{"compound": "CaZn2SeO6", "space_group": "R3", "method": "DD-r2SCANH", "calculated electronic band gap [eV]": 4.78}
{"compound": "W3Ta", "space_group": "R-3m", "system": "in the unit cell of W3Fe", "method": "HISS", "calculated electronic band gap [eV]": 0.00}
{"compound": "MgPbF6", "space_group": "R-3", "system": "on the lattice of CdPbF6", "method": "HSE06", "calculated electronic band gap [eV]": 5.08}
{"compound": "KZnP", "space_group": "P6_3/mmc", "method": "HSE06", "calculated electronic band gap [eV]": 1.71}
{"compound": "LiPbSb", "space_group": "P4/nmm", "method": "HSE12", "remark": "doubtful: the k-points may have missed a band edge, or a crossing of bands", "calculated electronic band gap [eV]": 0.58}
{"compound": "In2Ga4P3Sb3", "space_group": "P3m1", "method": "TPSS", "calculated electronic band gap [eV]": 0.00}
{"compound": "BaSrI3Cl", "space_group": "R3m", "method": "HSE06", "calculated electronic band gap [eV]": 4.85}
{"compound": "ordered ZnSe0.75Te0.25", "space_group": "Pmm2", "method": "LDA", "calculated electronic band gap [eV]": 1.07}
{"compound": "Cu2SnGeTe4", "space_group": "I-42m", "method": "HSE06", "remark": "doubtful", "calculated electronic band gap [eV]": 0.29}
{"compound": "Ba2Cu2STeSe", "space_group": "Cm", "system": "(001)-plane biaxial strain: +2%, cell clamped out of plane", "method": "TASK", "calculated electronic band gap [eV]": 1.86}
{"compound": "Sc2IrCu", "space_group": "Fm-3m", "method": "HISS", "calculated electronic band gap [eV]": 0.00}
{"compound": "MgZnSiO4", "space_group": "Imma", "method": "PBEsol", "calculated electronic band gap [eV]": 3.04}